Calculated properties

The complex formed by a B substitutional on Si and a Sc substitutional on Si in 4H-silicon carbide (minimum-energy configuration at every charge state) was studied in DFT-HSE06 (remark: the pair may not be bound; not checked against measurements), where its Fermi level above E_V at which the stable charge state changes between -1 and -2, for a hydrostatic volume change of -1.5% equals 1.520 eV, its Fermi level above E_V at which the stable charge state changes between -1 and -2, for a hydrostatic volume change of +1.5% equals 1.462 eV, its Fermi level above E_V at which the stable charge state changes between -1 and -2, with -2% biaxial strain in the (001) plane equals 1.483 eV, its Fermi level above E_V at which the stable charge state changes between -1 and -2, with +2% biaxial strain in the (001) plane equals 1.315 eV, its defect level E(-1/-2) − E_v in the most stable orientation, uniaxially stressed along [100] to -1% strain equals 1.433 eV and its defect level E(-1/-2) − E_v in the most stable orientation, uniaxially stressed along [100] to +1% strain equals 1.438 eV. The complex formed by a Zr substitutional on Al and the H interstitial in alpha-alumina (minimum-energy configuration at every charge state) was studied in DFT-HSE06 (remark: the supercell may bias an open shell's anisotropy; not checked against measurements), where its Fermi level above E_V at which the stable charge state changes between 0 and -1, for a hydrostatic volume change of -1.5% equals 7.054 eV, its Fermi level above E_V at which the stable charge state changes between 0 and -1, for a hydrostatic volume change of +1.5% equals 6.928 eV, its Fermi level above E_V at which the stable charge state changes between 0 and -1, with -2% biaxial strain in the (001) plane equals 7.092 eV, its Fermi level above E_V at which the stable charge state changes between 0 and -1, with +2% biaxial strain in the (001) plane equals 6.685 eV, its defect level E(0/-1) − E_v in the most stable orientation, uniaxially stressed along [100] to -1% strain equals 7.000 eV and its defect level E(0/-1) − E_v in the most stable orientation, uniaxially stressed along [100] to +1% strain equals 6.926 eV. N on O's site next to Ti on Mg's site in MgO (Fm-3m) (in its lowest form at each charge) was studied in DFT-HSE06 (remark: the supercell may bias an open shell's anisotropy; not checked against measurements), where its Fermi level above E_V at which the stable charge state changes between 0 and -1, for a hydrostatic volume change of -1.5% equals 6.177 eV, its Fermi level above E_V at which the stable charge state changes between 0 and -1, for a hydrostatic volume change of +1.5% equals 6.048 eV, its ε(0/-1) − E_VBM at -2% (001) biaxial strain, lowest-energy orientation equals 6.157 eV, its ε(0/-1) − E_VBM at +2% (001) biaxial strain, lowest-energy orientation equals 5.979 eV, its defect level E(0/-1) − E_v in the most stable orientation, uniaxially stressed along [110] to -1% strain equals 6.102 eV and its defect level E(0/-1) − E_v in the most stable orientation, uniaxially stressed along [110] to +1% strain equals 6.041 eV. Within DFT-HSE06, Ga on Si's site next to interstitial H in α-quartz SiO2 (P3221) (in its lowest form at each charge) (remark: the pair may not be bound; not checked against measurements) is found to have a Fermi level above E_V at which the stable charge state changes between 0 and -2, for a hydrostatic volume change of -1.5% of 6.507 eV, a Fermi level above E_V at which the stable charge state changes between 0 and -2, for a hydrostatic volume change of +1.5% of 6.468 eV, a Fermi level above E_V at which the stable charge state changes between 0 and -2, with -2% biaxial strain in the (001) plane of 6.541 eV, a Fermi level above E_V at which the stable charge state changes between 0 and -2, with +2% biaxial strain in the (001) plane of 6.416 eV, a defect level E(0/-2) − E_v in the most stable orientation, uniaxially stressed along [100] to -1% strain of 6.509 eV and a defect level E(0/-2) − E_v in the most stable orientation, uniaxially stressed along [100] to +1% strain of 6.465 eV. The complex formed by a Ga substitutional on Ge and an O-site vacancy in rutile germanium dioxide (P4₂/mnm) (minimum-energy configuration at every charge state) was studied in DFT-HSE06 (remark: its two charges lie on unlike sites or axes; not checked against measurements), where its Fermi level above E_V at which the stable charge state changes between +1 and -1, for a hydrostatic volume change of -1.5% equals 3.005 eV, its Fermi level above E_V at which the stable charge state changes between +1 and -1, for a hydrostatic volume change of +1.5% equals 3.003 eV, its Fermi level above E_V at which the stable charge state changes between +1 and -1, with -2% biaxial strain in the (001) plane equals 3.098 eV, its Fermi level above E_V at which the stable charge state changes between +1 and -1, with +2% biaxial strain in the (001) plane equals 2.932 eV, its (+1/-1) charge transition level above the VBM at -1% strain under uniaxial stress along [100] equals 3.023 eV and its (+1/-1) charge transition level above the VBM at +1% strain under uniaxial stress along [100] equals 2.999 eV. Within DFT-HSE06, the complex formed by a Be substitutional on Ga and a Li substitutional on Ga in beta-gallium oxide (minimum-energy configuration at every charge state) (remark: the supercell may bias an open shell's anisotropy; its two charges lie on unlike sites or axes; not checked against measurements) is found to have a Fermi level above E_V at which the stable charge state changes between 0 and -1, for a hydrostatic volume change of -1.5% of 1.294 eV, a Fermi level above E_V at which the stable charge state changes between 0 and -1, for a hydrostatic volume change of +1.5% of 1.240 eV, a Fermi level above E_V at which the stable charge state changes between 0 and -1, with -2% biaxial strain in the (001) plane of 0.897 eV, a Fermi level above E_V at which the stable charge state changes between 0 and -1, with +2% biaxial strain in the (001) plane of 1.459 eV, a (0/-1) charge transition level above the VBM at -1% strain under uniaxial stress along [100] of 1.114 eV and a (0/-1) charge transition level above the VBM at +1% strain under uniaxial stress along [100] of 1.414 eV. The complex formed by a Hf substitutional on Si and a Mg substitutional on Si in β-silicon nitride (minimum-energy configuration at every charge state) was studied in DFT-HSE06 (remark: the supercell may bias an open shell's anisotropy; not checked against measurements), where its Fermi level above E_V at which the stable charge state changes between -1 and -2, for a hydrostatic volume change of -1.5% equals 1.592 eV, its Fermi level above E_V at which the stable charge state changes between -1 and -2, for a hydrostatic volume change of +1.5% equals 1.533 eV, its Fermi level above E_V at which the stable charge state changes between -1 and -2, with -2% biaxial strain in the (001) plane equals 1.482 eV, its Fermi level above E_V at which the stable charge state changes between -1 and -2, with +2% biaxial strain in the (001) plane equals 1.652 eV, its defect level E(-1/-2) − E_v in the most stable orientation, uniaxially stressed along [100] to -1% strain equals 1.581 eV and its defect level E(-1/-2) − E_v in the most stable orientation, uniaxially stressed along [100] to +1% strain equals 1.621 eV. The complex formed by a Ta substitutional on Hf and an O interstitial in HfZrO₄ (HZO) (Pc) (ordered phase of the alloy, minimum-energy defect configuration at each q) was studied in DFT-HSE06 (remark: the supercell may bias an open shell's anisotropy; not checked against measurements), where its Fermi level above E_V at which the stable charge state changes between -1 and -2, for a hydrostatic volume change of -1.5% equals 5.005 eV, its Fermi level above E_V at which the stable charge state changes between -1 and -2, for a hydrostatic volume change of +1.5% equals 4.855 eV, its Fermi level above E_V at which the stable charge state changes between -1 and -2, with +2% biaxial strain in the (001) plane equals 4.833 eV, its (-1/-2) charge transition level above the VBM at -1% strain under uniaxial stress along [100] equals 4.947 eV and its (-1/-2) charge transition level above the VBM at +1% strain under uniaxial stress along [100] equals 4.904 eV. Within DFT-HSE06, a Ni substitutional on B in cubic boron arsenide (minimum-energy configuration at every charge state) (remark: not checked against measurements) is found to have a Fermi level above E_V at which the stable charge state changes between 0 and -1, for a hydrostatic volume change of -1.5% of 0.595 eV, a Fermi level above E_V at which the stable charge state changes between 0 and -1, for a hydrostatic volume change of +1.5% of 0.579 eV, an ε(0/-1) − E_VBM at -2% (001) biaxial strain, lowest-energy orientation of 0.430 eV, an ε(0/-1) − E_VBM at +2% (001) biaxial strain, lowest-energy orientation of 0.303 eV, a defect level E(0/-1) − E_v in the most stable orientation, uniaxially stressed along [110] to -1% strain of 0.492 eV and a defect level E(0/-1) − E_v in the most stable orientation, uniaxially stressed along [110] to +1% strain of 0.472 eV.